## AlIn3O4 (space group Amm2)
RPA@r2SCAN results
mixing energy relative to InO and AlO in the I4/mmm structure: -19.84 meV/atom